Compound; Space group; Case; Method; Hole mass (harmonic mean over directions) [m_e]
CdMgO₃Zn; Cm; external pressure of 8 GPa; LDA; 0.506